First-principles data

We ran r2SCAN+rVV10 on ZrO2 in the polar orthorhombic Pca2_1 structure with N substituted on 3.12% and H on 3.12% of the anion sites (stress-free, Zr32O60N2H2 cell, uniform polarization reversal with the polar and spacer layers swapping roles) and found that its mean anion–cation relative displacement is 0.555 Å and its path-averaged Z* per anion is -1.96 e. When wurtzite AlN with Zn on 8.33% of the cation sites and Hf on 8.33% of the cation sites ((0001) film at -3% biaxial strain, one quasi-random Al40Zn4Hf4N48 cell, uniform polarization reversal through the layered hexagonal structure) is calculated with r2SCAN+rVV10, the mean anion–cation relative displacement is 1.275 Å and the path-averaged Z* per anion is -2.90 e. When polar o-Hf0.25Zr0.75O2 with 12.5% of the cations replaced by Sc and 3.12% of the O sites left vacant as compensation (stress-free, one quasi-random Zr21Hf7Sc4O62 cell, uniform polarization reversal with oxygen crossing the cation planes, through Pbcm) is calculated with r2SCAN+rVV10, the mean anion–cation relative displacement is 0.792 Å and the path-averaged Z* per anion is -2.01 e. We ran r2SCAN+rVV10 on Pca21-phase Hf0.5Zr0.5O2 doped with 6.25% La and 6.25% Gd (cation-site basis) and containing 3.12% compensating O vacancies (O-site basis) (stress-free, one quasi-random Hf14Zr14La2Gd2O62 cell, uniform polarization reversal with oxygen crossing the cation planes, through Pbcm) and found that its mean anion–cation relative displacement is 0.774 Å and its path-averaged Z* per anion is -2.01 e. When polar orthorhombic HfO2 (Pca2₁) with N on 3.12% of anion sites, charge-compensated by vacancies on 1.56% of O sites ((001) film at 0% biaxial strain, Hf32O61N2 cell, uniform polarization reversal through the tetragonal structure) is calculated with r2SCAN+rVV10, the mean anion–cation relative displacement is 0.538 Å and the path-averaged Z* per anion is -1.96 e. When polar o-ZrO2 with 3.12% of the cations replaced by Be and 1.56% of the O sites left vacant as compensation ((001) film at +2% biaxial strain, one quasi-random Zr31BeO63 cell, uniform polarization reversal with oxygen crossing the cation planes, through Pbcm) is calculated with r2SCAN+rVV10, the mean anion–cation relative displacement is 0.786 Å and the path-averaged Z* per anion is -2.08 e. We ran r2SCAN+rVV10 on wurtzite-type GaN with indium substituted on 8.33% of the cation sites ((0001) film at -1% biaxial strain, one quasi-random Ga44In4N48 cell, uniform polarization reversal through the layered hexagonal structure) and found that its mean anion–cation relative displacement is 1.318 Å and its path-averaged Z* per anion is -2.94 e. We ran r2SCAN+rVV10 on wurtzite ZnO with Na on 4.17% of the cation sites and B on 4.17% of the cation sites (stress-free, one quasi-random Zn44Na2B2O48 cell, uniform polarization reversal through the layered hexagonal structure) and found that its mean anion–cation relative displacement is 1.255 Å and its path-averaged Z* per anion is -2.00 e.